First-principles data

At the r²SCAN+rVV10 level, a surface Ga atom (bonded to 3 O, and to C of the adsorbate; 1.2 Å below the adsorbate-free surface's top heavy atom) beside reacted CF2 (split into CF (on Ga and O) and F (on Ga and Zn)) on clean a-InGaZnO4 slab (at a coverage of 0.86/nm²) (remark: one small patch, and a learned potential made the glass; other products may be lower) shows a min. Ga-O bond distance of 1.81 angstrom, a d_max(Ga–O) of 1.87 angstrom and a Ga(surface)-C(adsorbate) bond distance of 2.04 angstrom.